{"formula": "Cu3TeS", "sg": "P21/m", "xc": "r2SCAN+rVV10", "Drude plasma frequency [eV]": 2.77, "r.m.s. Fermi speed [×10⁵ m/s]": 3.09, "λ × ρ_0 [×10⁻¹⁶ Ω m²]": 21.5, "smallest principal plasma frequency [eV]": 1.84, "ω_p,max [eV]": 3.91, "figure of merit ρλ along the optimal transport axis [×10⁻¹⁶ Ω m²]": 11.6}
{"formula": "Ba3Ga2Sb4", "sg": "C2/m", "xc": "r2SCAN+rVV10", "Drude plasma frequency [eV]": 1.25, "r.m.s. Fermi speed [×10⁵ m/s]": 3.77, "λ × ρ_0 [×10⁻¹⁶ Ω m²]": 128, "smallest principal plasma frequency [eV]": 0.86, "ω_p,max [eV]": 1.60, "figure of merit ρλ along the optimal transport axis [×10⁻¹⁶ Ω m²]": 81.9}
{"formula": "Ca4Rh9Ga5", "sg": "R-3m", "xc": "DFT-r2SCAN", "Drude plasma frequency [eV]": 3.35, "r.m.s. Fermi speed [×10⁵ m/s]": 3.59, "λ × ρ_0 [×10⁻¹⁶ Ω m²]": 17.9, "smallest principal plasma frequency [eV]": 2.89, "ω_p,max [eV]": 4.13, "figure of merit ρλ along the optimal transport axis [×10⁻¹⁶ Ω m²]": 12.9}
{"formula": "La6MnTe2", "sg": "P-62m", "xc": "r2SCAN+rVV10", "Drude plasma frequency [eV]": 1.90, "r.m.s. Fermi speed [×10⁵ m/s]": 2.12, "λ × ρ_0 [×10⁻¹⁶ Ω m²]": 33.8, "smallest principal plasma frequency [eV]": 1.73, "ω_p,max [eV]": 2.19, "figure of merit ρλ along the optimal transport axis [×10⁻¹⁶ Ω m²]": 26.1}
{"formula": "V6Ru5Ir", "sg": "P2/m", "xc": "DFT-r2SCAN", "Drude plasma frequency [eV]": 2.50, "r.m.s. Fermi speed [×10⁵ m/s]": 2.67, "λ × ρ_0 [×10⁻¹⁶ Ω m²]": 23.7, "smallest principal plasma frequency [eV]": 1.73, "ω_p,max [eV]": 3.42, "figure of merit ρλ along the optimal transport axis [×10⁻¹⁶ Ω m²]": 13.1}
{"formula": "ReTc", "sg": "P-6m2", "xc": "DFT-r2SCAN", "Drude plasma frequency [eV]": 7.37, "r.m.s. Fermi speed [×10⁵ m/s]": 6.14, "λ × ρ_0 [×10⁻¹⁶ Ω m²]": 6.00, "smallest principal plasma frequency [eV]": 7.23, "ω_p,max [eV]": 7.65, "figure of merit ρλ along the optimal transport axis [×10⁻¹⁶ Ω m²]": 5.77}
{"formula": "RhPdCu6", "sg": "P4/mmm", "xc": "DFT-r2SCAN", "Drude plasma frequency [eV]": 5.26, "r.m.s. Fermi speed [×10⁵ m/s]": 4.56, "λ × ρ_0 [×10⁻¹⁶ Ω m²]": 9.36, "smallest principal plasma frequency [eV]": 5.23, "ω_p,max [eV]": 5.33, "figure of merit ρλ along the optimal transport axis [×10⁻¹⁶ Ω m²]": 8.93}
{"formula": "BaYPt10", "sg": "Pmmm", "xc": "DFT-r2SCAN", "Drude plasma frequency [eV]": 4.60, "r.m.s. Fermi speed [×10⁵ m/s]": 4.77, "λ × ρ_0 [×10⁻¹⁶ Ω m²]": 12.0, "smallest principal plasma frequency [eV]": 3.93, "ω_p,max [eV]": 5.59, "figure of merit ρλ along the optimal transport axis [×10⁻¹⁶ Ω m²]": 8.18}
{"formula": "Y3SnTe2", "sg": "Immm", "xc": "r2SCAN+rVV10", "Drude plasma frequency [eV]": 3.74, "r.m.s. Fermi speed [×10⁵ m/s]": 7.22, "λ × ρ_0 [×10⁻¹⁶ Ω m²]": 25.6, "smallest principal plasma frequency [eV]": 3.55, "ω_p,max [eV]": 3.96, "figure of merit ρλ along the optimal transport axis [×10⁻¹⁶ Ω m²]": 23.5}
{"formula": "Fe2Pd9Sn", "sg": "P4/mmm", "xc": "DFT-r2SCAN", "Drude plasma frequency [eV]": 3.83, "r.m.s. Fermi speed [×10⁵ m/s]": 4.35, "λ × ρ_0 [×10⁻¹⁶ Ω m²]": 18.1, "smallest principal plasma frequency [eV]": 3.73, "ω_p,max [eV]": 3.87, "figure of merit ρλ along the optimal transport axis [×10⁻¹⁶ Ω m²]": 17.9}
{"formula": "La2Rh3ZnAs4", "sg": "P-4m2", "xc": "DFT-r2SCAN", "Drude plasma frequency [eV]": 3.92, "r.m.s. Fermi speed [×10⁵ m/s]": 5.49, "λ × ρ_0 [×10⁻¹⁶ Ω m²]": 18.6, "smallest principal plasma frequency [eV]": 2.81, "ω_p,max [eV]": 4.37, "figure of merit ρλ along the optimal transport axis [×10⁻¹⁶ Ω m²]": 15.6}
{"formula": "YZn", "sg": "Pnma", "xc": "DFT-r2SCAN", "Drude plasma frequency [eV]": 2.92, "r.m.s. Fermi speed [×10⁵ m/s]": 3.44, "λ × ρ_0 [×10⁻¹⁶ Ω m²]": 20.9, "smallest principal plasma frequency [eV]": 2.35, "ω_p,max [eV]": 3.51, "figure of merit ρλ along the optimal transport axis [×10⁻¹⁶ Ω m²]": 15.1}
{"formula": "FrAuTl2", "sg": "Cmcm", "xc": "DFT-r2SCAN", "Drude plasma frequency [eV]": 3.60, "r.m.s. Fermi speed [×10⁵ m/s]": 5.17, "λ × ρ_0 [×10⁻¹⁶ Ω m²]": 20.7, "smallest principal plasma frequency [eV]": 2.11, "ω_p,max [eV]": 4.23, "figure of merit ρλ along the optimal transport axis [×10⁻¹⁶ Ω m²]": 14.7}
{"formula": "BaRu2Ge2B", "sg": "P4/mmm", "xc": "DFT-r2SCAN", "Drude plasma frequency [eV]": 3.49, "r.m.s. Fermi speed [×10⁵ m/s]": 5.69, "λ × ρ_0 [×10⁻¹⁶ Ω m²]": 23.5, "smallest principal plasma frequency [eV]": 2.78, "ω_p,max [eV]": 3.80, "figure of merit ρλ along the optimal transport axis [×10⁻¹⁶ Ω m²]": 19.9}
{"formula": "BaPt5Au7", "sg": "Imm2", "xc": "DFT-r2SCAN", "Drude plasma frequency [eV]": 4.01, "r.m.s. Fermi speed [×10⁵ m/s]": 5.15, "λ × ρ_0 [×10⁻¹⁶ Ω m²]": 16.6, "smallest principal plasma frequency [eV]": 3.67, "ω_p,max [eV]": 4.37, "figure of merit ρλ along the optimal transport axis [×10⁻¹⁶ Ω m²]": 13.5}
{"formula": "Zr6Ru7Ga16", "sg": "Fm-3m", "xc": "DFT-r2SCAN", "Drude plasma frequency [eV]": 2.33, "r.m.s. Fermi speed [×10⁵ m/s]": 2.69, "λ × ρ_0 [×10⁻¹⁶ Ω m²]": 28.2}